Simulation summary

Formula & Symmetry & Method & Result \\
\hline
barium lead germanide Ba8PbGe3 & Pm & PET-OMAD, quasi-harmonic to first order (on a structure that the potential relaxed and DFT didn't) & mean linear thermal expansion at 300 K by a learned potential 18.3 10⁻⁶/K; mean Grüneisen parameter at 300 K by a learned potential 1.08 \\
FeB-type YPt & Pnma & DFT (r2SCAN) & bulk modulus 111 GPa \\